Calculated properties

Calculations on SrPb2SnBr8 [P2/m] with r2SCAN+rVV10 yield a V$_{zz}$(Sr) of 1.70 ×10²¹ V/m², a η of the EFG at Sr of 0.91, an abs(C$_Q$) for Sr of 12.5 MHz, a frequency of the uppermost Sr NQR line of 1.94 MHz, a V$_{zz}$(Pb) of -4.60 ×10²¹ V/m² and a η of the EFG at Pb of 0.70.

With r²SCAN, we obtain for ScSn [I41/amd] a V$_{zz}$(Sc) of 0.24 ×10²¹ V/m², a η of the EFG at Sc of 0.00, an abs(C$_Q$) for Sc of 1.29 MHz, a frequency of the uppermost Sc NQR line of 0.277 MHz, a V$_{zz}$(Sn) of 23.2 ×10²¹ V/m² and a η of the EFG at Sn of 0.00.

Calculations on HgInTeI [P3m1, No. 156] with r2SCAN+rVV10 yield a V$_{zz}$(In) of -10.6 ×10²¹ V/m², a η of the EFG at In of 0.00, an abs(C$_Q$) for In of 198 MHz, a frequency of the uppermost In NQR line of 33.0 MHz, a V$_{zz}$(Te) of -13.1 ×10²¹ V/m² and a η of the EFG at Te of 0.00.

With r2SCAN+rVV10, we obtain for SrGdCuTe$_3$ [Cmcm, No. 63] a V$_{zz}$(Sr) of -2.55 ×10²¹ V/m², a η of the EFG at Sr of 0.42, an abs(C$_Q$) for Sr of 18.8 MHz, a frequency of the uppermost Sr NQR line of 3.09 MHz, a V$_{zz}$(Gd) of -1.07 ×10²¹ V/m² and a η of the EFG at Gd of 0.48.

Calculations on LiGe$_2$MoO$_6$ [C2/c, No. 15] with r2SCAN+U yield a V$_{zz}$(Li) of -0.20 ×10²¹ V/m², a η of the EFG at Li of 0.41, an abs(C$_Q$) for Li of 0.197 MHz, a frequency of the uppermost Li NQR line of 0.101 MHz, a V$_{zz}$(Ge) of -7.94 ×10²¹ V/m² and a η of the EFG at Ge of 0.19.

With r2SCAN+rVV10, we obtain for Rb$_3$NpSn$_2$Te$_6$ [C2/m, No. 12] a V$_{zz}$(Sn) of -1.13 ×10²¹ V/m² and a η of the EFG at Sn of 0.06.

With r2SCAN+U+rVV10, we obtain for Mn$_5$O$_9$F [P1, No. 1] a V$_{zz}$(F) of -5.85 ×10²¹ V/m² and a η of the EFG at F of 0.94.

Calculations on tetragonal RbNiC$_{2}$N$_{2}$Cl [I4/mmm, tetragonal] with r²SCAN yield a V$_{zz}$(Rb) of 3.10 ×10²¹ V/m², a η of the EFG at Rb of 0.00, an abs(C$_Q$) for Rb of 10.0 MHz, a frequency of the uppermost Rb NQR line of 5.01 MHz, a V$_{zz}$(C) of -5.51 ×10²¹ V/m² and a η of the EFG at C of 0.09.

With r²SCAN, we obtain for TlAlSn$_2$F$_8$ [P$\bar{1}$, No. 2] a V$_{zz}$(Sn) of -17.1 ×10²¹ V/m² and a η of the EFG at Sn of 0.16.

With r2SCAN+rVV10, we obtain for Ag$_2$I$_2$Cl$_5$ [C2/m, No. 12] a V$_{zz}$(Ag) of 2.20 ×10²¹ V/m², a η of the EFG at Ag of 0.54, a V$_{zz}$(I) of 155 ×10²¹ V/m², a η of the EFG at I of 0.37, an abs(C$_Q$) for I of 2584 MHz and a frequency of the uppermost I NQR line of 756 MHz.

With r2SCAN+rVV10, we obtain for MgAs$_2$I$_8$ [P$\bar{1}$, No. 2] a V$_{zz}$(Mg) of -0.71 ×10²¹ V/m², a η of the EFG at Mg of 0.85, an abs(C$_Q$) for Mg of 3.44 MHz, a frequency of the uppermost Mg NQR line of 0.932 MHz, a V$_{zz}$(As) of -9.03 ×10²¹ V/m² and a η of the EFG at As of 0.54.

With r2SCAN+rVV10, we obtain for K$_2$CuTe$_2$ [C2/m, No. 12] a V$_{zz}$(Cu) of 3.05 ×10²¹ V/m², a η of the EFG at Cu of 0.13, an abs(C$_Q$) for Cu of 16.2 MHz and a frequency of the uppermost Cu NQR line of 8.14 MHz.

Calculations on CaNb2S4 [Pbcm] with r²SCAN yield a V$_{zz}$(Ca) of -2.86 ×10²¹ V/m², a η of the EFG at Ca of 0.51, an abs(C$_Q$) for Ca of 2.82 MHz and a frequency of the uppermost Ca NQR line of 0.589 MHz.

With r²SCAN, we obtain for CaScAsO [Pmma, No. 51] a V$_{zz}$(Ca) of -4.57 ×10²¹ V/m², a η of the EFG at Ca of 0.76, an abs(C$_Q$) for Ca of 4.51 MHz, a frequency of the uppermost Ca NQR line of 0.908 MHz, a V$_{zz}$(Sc) of -9.62 ×10²¹ V/m² and a η of the EFG at Sc of 0.12.

Calculations on Sc$_3$Cu$_2$Ga$_4$ [C2/m, No. 12] with r²SCAN yield a V$_{zz}$(Cu) of 5.12 ×10²¹ V/m², a η of the EFG at Cu of 0.16, an abs(C$_Q$) for Cu of 27.2 MHz and a frequency of the uppermost Cu NQR line of 13.7 MHz.

Calculations on TaNi$_5$Zn$_2$ [I4/mmm, No. 139] with r²SCAN yield a V$_{zz}$(Ta) of -1.69 ×10²¹ V/m², a η of the EFG at Ta of 0.00, an abs(C$_Q$) for Ta of 130 MHz, a frequency of the uppermost Ta NQR line of 27.8 MHz, a V$_{zz}$(Zn) of -1.93 ×10²¹ V/m² and a η of the EFG at Zn of 0.00.

Calculations on NaInGa$_2$Br$_8$ [P$\bar{3}$, No. 147] with r2SCAN+rVV10 yield a V$_{zz}$(Na) of -0.20 ×10²¹ V/m², a η of the EFG at Na of 0.00, an abs(C$_Q$) for Na of 0.513 MHz, a frequency of the uppermost Na NQR line of 0.257 MHz, a V$_{zz}$(In) of -0.06 ×10²¹ V/m² and a η of the EFG at In of 0.00.

With r2SCAN+rVV10, we obtain for RbNaTlSb [R3m] a V$_{zz}$(Rb) of -2.96 ×10²¹ V/m², a η of the EFG at Rb of 0.00, an abs(C$_Q$) for Rb of 9.57 MHz, a frequency of the uppermost Rb NQR line of 4.79 MHz, a V$_{zz}$(Na) of 1.78 ×10²¹ V/m² and a η of the EFG at Na of 0.00.

Calculations on MgZr$_2$Ag [P4mm, No. 99] with r²SCAN yield a V$_{zz}$(Mg) of -0.27 ×10²¹ V/m², a η of the EFG at Mg of 0.00, an abs(C$_Q$) for Mg of 1.30 MHz, a frequency of the uppermost Mg NQR line of 0.390 MHz, a V$_{zz}$(Ag) of -1.52 ×10²¹ V/m² and a η of the EFG at Ag of 0.00.

Calculations on nepheline (KNa$_3$Al$_4$Si$_4$O$_{16}$) with r²SCAN yield a V$_{zz}$(K) of 2.10 ×10²¹ V/m², a η of the EFG at K of 0.00, an abs(C$_Q$) for K of 3.06 MHz, a frequency of the uppermost K NQR line of 1.53 MHz, a V$_{zz}$(Na) of 0.94 ×10²¹ V/m² and a η of the EFG at Na of 0.16.

Calculations on Rb$_2$HgZnF$_6$ [Fm$\bar{3}$m, No. 225] with r²SCAN yield a V$_{zz}$(Rb) of 0.00 ×10²¹ V/m², a V$_{zz}$(Hg) of 0.00 ×10²¹ V/m², a V$_{zz}$(Zn) of 0.00 ×10²¹ V/m², a V$_{zz}$(F) of 10.6 ×10²¹ V/m² and a η of the EFG at F of 0.00.

With r²SCAN, we obtain for Cu$_3$Sn$_4$O$_{12}$ [Im$\bar{3}$, No. 204] a V$_{zz}$(O) of -12.6 ×10²¹ V/m², a η of the EFG at O of 0.12, an abs(C$_Q$) for O of 7.81 MHz and a frequency of the uppermost O NQR line of 2.34 MHz.

With r²SCAN, we obtain for Sc$_3$CuGe$_3$ [C2/m, No. 12] a V$_{zz}$(Cu) of 1.49 ×10²¹ V/m², a η of the EFG at Cu of 0.16, an abs(C$_Q$) for Cu of 7.91 MHz and a frequency of the uppermost Cu NQR line of 3.97 MHz.

With r²SCAN, we obtain for Sc$_7$Cu$_2$Se$_2$ [Imm2, No. 44] a V$_{zz}$(Cu) of 3.26 ×10²¹ V/m², a η of the EFG at Cu of 0.91, an abs(C$_Q$) for Cu of 17.4 MHz and a frequency of the uppermost Cu NQR line of 9.82 MHz.

Calculations on Y$_6$Ga$_2$O [P2$_1$/c, No. 14] with r²SCAN yield a V$_{zz}$(Ga) of 3.16 ×10²¹ V/m², a η of the EFG at Ga of 0.58, an abs(C$_Q$) for Ga of 13.1 MHz, a frequency of the uppermost Ga NQR line of 6.88 MHz, a V$_{zz}$(O) of 1.26 ×10²¹ V/m² and a η of the EFG at O of 0.57.

With r²SCAN, we obtain for Zr$_3$Zn$_3$Al$_2$ [Cmcm, No. 63] a V$_{zz}$(Al) of 1.48 ×10²¹ V/m², a η of the EFG at Al of 0.78, an abs(C$_Q$) for Al of 5.26 MHz and a frequency of the uppermost Al NQR line of 1.44 MHz.

Calculations on LaTaRh$_2$Sb$_2$ [Pmn2$_1$, No. 31] with r²SCAN yield a V$_{zz}$(La) of -6.95 ×10²¹ V/m², a η of the EFG at La of 0.76, an abs(C$_Q$) for La of 34.6 MHz, a frequency of the uppermost La NQR line of 6.96 MHz, a V$_{zz}$(Ta) of 3.82 ×10²¹ V/m² and a η of the EFG at Ta of 0.67.

With r2SCAN+rVV10, we obtain for Bi2CuZrS5 [Cmc21] a V$_{zz}$(Cu) of 4.35 ×10²¹ V/m², a η of the EFG at Cu of 0.24, an abs(C$_Q$) for Cu of 23.1 MHz, a frequency of the uppermost Cu NQR line of 11.7 MHz, a V$_{zz}$(Zr) of 1.62 ×10²¹ V/m² and a η of the EFG at Zr of 0.49.

With r²SCAN, we obtain for La$_4$In$_3$Sn [Pmm2, No. 25] a V$_{zz}$(Sn) of -10.0 ×10²¹ V/m² and a η of the EFG at Sn of 0.55.

With r²SCAN, we obtain for Sc11Pd4Zn9 [Cmmm] a V$_{zz}$(Pd) of 8.23 ×10²¹ V/m², a η of the EFG at Pd of 0.37, an abs(C$_Q$) for Pd of 131 MHz and a frequency of the uppermost Pd NQR line of 38.4 MHz.

With r²SCAN, we obtain for Ni$_2$RhPt [I$\bar{4}$m2, No. 119] a V$_{zz}$(Rh) of -1.62 ×10²¹ V/m² and a η of the EFG at Rh of 0.00.

With r²SCAN, we obtain for Zr$_3$P [P4$_2$/n, No. 86] a V$_{zz}$(P) of -0.93 ×10²¹ V/m² and a η of the EFG at P of 0.89.